Calculated properties

We ran r²SCAN on NiTi2Zr (P4/mmm, #123) and found that its ΔH_f is -0.15 eV/atom.
We ran r²SCAN on roquesite (CuInS2) and found that its C44 is 39.77 GPa, its ν_H is 0.336, its isotropic aggregate V_P is 4.822 km/s, its S-wave velocity of the polycrystalline material is 2.396 km/s and its Debye temperature (elastic) is 289.2 K. Measurements on it find a Debye temperature of 264 K (chalcopyrite).
We ran r2SCAN+D3(BJ) on HfSe2Te2Ti (Pm, #6) ((100) biaxial strain, ε = +1%) and found that its lowest optical-branch frequency at the BZ center (negative for an imaginary mode) is 74.42 cm-1.
When L12 NbRu3 (Pm-3m) is calculated with optB88-vdW (remark: without LO-TO splitting), the maximum zone-center phonon frequency (no LO-TO splitting) is 198 cm-1.